Computed values

compound; symmetry; case; functional; photoluminescence linewidth at 300 K for recombination of a conduction-band electron with the defect in charge state +1 [eV]
ordered Mg0.5Zn0.5S; P-4m2, no. 115; europium atom occupying a zinc lattice site; r²SCAN with HSE06 band edges; 0.29